formula & space group & functional & enthalpy of formation [eV/atom] & experimental value \\
\hline
tetragonal Zr2SrBaO6 & I-42m & MACE-MPA-0 (machine-learned potential) & -3.38 & - \\
hexagonal Ir2NiCo9 & P-62m & MACE-MPA-0 (machine-learned potential) & 0.02 & - \\
BaSrAg2Te2F2 & P4mm & GGA-PBEsol & -1.96 & - \\
trigonal Cu3FrS2 & P-3m1 & TM & -0.42 & - \\
tetragonal SnO2 & I4/m & SOGGA & -1.69 & SnO2 (rutile, P42/mnm): formation enthalpy -138.8 kcal/mol \\
orthorhombic ZnCu2I2Cl2 & Cmm2 & PET-OMat-S+D3(BJ) (machine-learned potential) & -0.69 & - \\
tetragonal AlRbTe2 & I4/mcm & TPSS & -0.82 & - \\
hexagonal NbLiTe2 & P63/mmc & RPA@r²SCAN & -0.80 & - \\
AgAuN4Te2 & P-1 & rVV10 & 0.05 & - \\
tetragonal Co4WMoTi6 & I4/mmm & r²SCAN & -0.20 & - \\
orthorhombic AlGa2CuSc3Ge2 & Amm2 & r²SCAN & -0.67 & - \\
tetragonal Pd5ScSi & P4/mmm & MS-PBEl & -0.86 & - \\